Computed values

PW91 gives Ba1 Hf2 O6 Sn1 in P4/mmm, No. 123 (remark: doubtful) a hole mass (harmonic mean over directions) of 1.443 m_e.
PBE gives ScNbO$_{4}$ (scandium niobate) in Cmmm, No. 65 a hole mass (harmonic mean over directions) of 2.173 m_e, a shear modulus (Hill average) of 90.14 GPa and a Young's modulus (Hill average) of 232.3 GPa.
PBEsol gives α-magnesium orthosilicate a hole mass (harmonic mean over directions) of 2.113 m_e.
r2SCAN+rVV10 gives Mo3 S6 Te2 W1 in Imm2, No. 44 a hole mass (harmonic mean over directions) of 2.850 m_e.
PBEsol predicts that SiO$_{2}$ (silicon dioxide) in I4/mmm, No. 139 (under an applied pressure of 12 GPa) has a hole mass (harmonic mean over directions) of 1.677 m_e.
r2SCAN+D3(BJ) gives AsSbCl3I3 in P3 a hole mass (harmonic mean over directions) of 1.477 m_e.
AM05 predicts that Pb2 Se4 Sn1 in Ama2, No. 40 has a hole mass (harmonic mean over directions) of 0.614 m_e.
PBE gives Cd4SeTe3 in Cm a hole mass (harmonic mean over directions) of 0.153 m_e.
PBEsol gives alpha-silicon nitride (remark: doubtful) a hole mass (harmonic mean over directions) of 1.384 m_e.
PBEsol predicts that Al1 Cu2 Ga1 O4 in P$\bar{3}$m1, No. 164 (+2% biaxial strain in (0001), no Poisson relaxation) (remark: doubtful) has a hole mass (harmonic mean over directions) of 3.748 m_e.
WC gives ordered AlP$_{0.875}$Sb$_{0.125}$ in Cm, No. 8 a hole mass (harmonic mean over directions) of 0.321 m_e.
GFN1-xTB (tight binding) predicts that ordered Si$_{0.25}$Ge$_{0.75}$C in P$\bar{4}$3m, No. 215 (uniaxial [001] strain of +2%) (remark: doubtful) has a hole mass (harmonic mean over directions) of 0.709 m_e.